DFT results

Within r2SCAN+rVV10, Br₅Cs₂FPb₂ (space group Amm2) is found to have a hull distance of 40 meV atom⁻¹, a cohesion energy of 3.29 eV/atom, a D_calc of 5.10 g cm⁻³ and a SOC-corrected formation energy of -1.624 eV/atom.

GeRh₄Zn₂Zr (space group P4/mmm) was studied in r2SCAN meta-GGA, where its principal EFG component Vzz at the Zr site equals 1.48 ×10²¹ V/m², its asymmetry parameter of the electric field gradient at Zr equals 0.00, its magnitude of CQ(Zr) equals 6.28 MHz, its highest pure quadrupole resonance frequency of zirconium equals 1.88 MHz, its principal EFG component Vzz at the Rh site equals -2.45 ×10²¹ V/m² and its asymmetry parameter of the electric field gradient at Rh equals 0.39.